DFT results

| Formula | Symmetry | Functional | Remark | Structural energy difference relative to the P3221 form [meV/atom] |
|---|---|---|---|---|
| SiO2 | P6_222, hexagonal | TPSS | doubtful: it includes the strain energy of another functional's geometry | 0.78 |